Simulation summary

| formula | space group | functional | calculated minimum direct band gap [eV] |
|---|---|---|---|
| cubic SrZrO3 | Pm-3m | GW (G0W0 from PBE) | 5.184 |